Computed values

| compound | space group | functional | remark | formation enthalpy [eV/atom] |
|---|---|---|---|---|
| Br<sub>3</sub>Cl<sub>3</sub>Rb<sub>2</sub>Sn | Fmm2, no. 42 | r2SCAN+D3(BJ)-ATM | - | -1.70 |
| Nb<sub>3</sub>O<sub>10</sub>Ta | Pm, no. 6 | PBEsol | doubtful: it includes the strain energy of another functional's geometry | -2.70 |
| GeHfO<sub>8</sub>SiSn | I-4m2, no. 119 | PBEsol | - | -2.47 |
| CoFeNi | P3m1, no. 156 | PBEsol | - | 0.04 |